First-principles data

transition-state theory on optB88-vdW//r²SCAN+rVV10 predicts that tetrakis(dimethylamido)hafnium adsorbed on a full inhibitor layer of butanethiol (bound by BuSH → C4H9S* + H*; 0.7 per nm²) on dried amorphous SiO2, with strained, exposed Si and 1.4 free OH per nm² (1.45 nm² cell) (remark: not checked against measurements; one patch of a glass that a learned potential made; the slab has a lower form; with estimated vibrations) has an Arrhenius Ea for molecular desorption at 250 °C of 2.05 eV, a log10[k_des,mol (s⁻¹)] at 150 °C of 0.1, a log10[k_des,mol (s⁻¹)] at 250 °C of 4.7 and a log10[k_des,mol (s⁻¹)] at 350 °C of 7.9.